Computed values

hexagonal boron nitride, N-site C (C_N), at the measured lattice, charge 0, spin 1/2, about D3h symmetry, nucleus: B with 3 N at 1.44 to 1.46 Å, 2.9 Å from the atom with the most spin, mean of 3 alike
functional: HSE06
boron-11 quadrupole coupling constant (QCC): 3.76 MHz
asymmetry parameter of the electric-field-gradient (EFG) tensor: 0.01
spin-up minus spin-down electron count in the atom's Voronoi cell: 0.009 electrons
site-projected net spin of p character (PAW sphere): 0.005 electrons